Calculations on La2Y3LuO9 (space group P3m1) with HSE06 yield a computed width of the largest electronic gap close to E_F of 5.516 eV and a computed occupied-unoccupied gap of 5.516 eV.
In the lab, undoped MgSe (zincblende, F-43m) shows a band gap of 4.0 eV. Calculations on the point defect Hf(Mg) in zinc blende MgSe (substitution level 1/27) with mTASK (remark: doubtful) yield a computed width of the largest electronic gap close to E_F of 3.978 eV.
With HSE06, we obtain for MoNa2F6 (space group P-31m, #162) a computed width of the largest electronic gap close to E_F of 4.018 eV, a computed occupied-unoccupied gap of 2.260 eV and a maximum local spin moment of 1.306 μ_B.
With rVV10, we obtain for W4MoS10 (space group R3m) a computed width of the largest electronic gap close to E_F of 0.755 eV and a computed occupied-unoccupied gap of 0.755 eV.